1. AgAuS4 (P2/c), (110) surface, ending in S over S, from the bulk band edges: r2SCAN meta-GGA E_vac − E_VBM 5.51 eV